Calculated properties

r²SCAN run on Li2Ba3V2O7Cl4 (C2/m) finished: a-axis electron effective mass = 4.9 m_e, electron m* (∥ b) = 11 m_e
r²SCAN run on CaMgNp2O8 (Cmmm) finished: effective mass of electrons along the crystallographic c axis = 2.0 m_e, electron m* (∥ b) = 20 m_e
r²SCAN run on Hg2ZnS3 (Cmc21) finished: a-axis electron effective mass = 0.093 m_e, electron m* (∥ b) = 0.094 m_e, effective mass of electrons along the crystallographic c axis = 0.095 m_e
r²SCAN run on Mg4Sb2O9 (P-1) finished: electron m* at 11° relative to the a axis = 0.42 m_e, effective mass of electrons at an angle of 17° to the crystallographic b axis = 0.44 m_e, electron mass 16° off the ab-plane normal = 0.49 m_e